Calculated properties

1. Sc2Ni3Cu in P6_3/mmc, hexagonal: DFT-r2SCAN rigidity modulus 56.6 GPa, E-modulus 150 GPa, Poisson's ratio 0.33, theoretical density 6.66 g/cc, bulk modulus B 145 GPa, universal anisotropy index A^U 0.34
2. Sr3FeTiO7 in I4mm, tetragonal: r2SCAN+U rigidity modulus 85.4 GPa, E-modulus 214 GPa, Poisson's ratio 0.25, theoretical density 5.21 g/cc, bulk modulus B 146 GPa, universal anisotropy index A^U 0.03
3. Y2Rh3Ir in R-3m, rhombohedral: DFT-r2SCAN rigidity modulus 73.2 GPa, E-modulus 193 GPa, Poisson's ratio 0.32, theoretical density 10.7 g/cc, bulk modulus B 179 GPa, universal anisotropy index A^U 0.31
4. Pd3Al7 in Im-3m, cubic: DFT-r2SCAN rigidity modulus 58.2 GPa, E-modulus 150 GPa, Poisson's ratio 0.29, theoretical density 5.09 g/cc, bulk modulus B 119 GPa, universal anisotropy index A^U 0.22